Simulation summary

- InGa4N5 in Imm2, P substituting for N (next to 2 Ga and 2 In), 1 in 15: LAK (remark: doubtful: it includes the strain energy of another functional's geometry) ΔE_sub 1.93 eV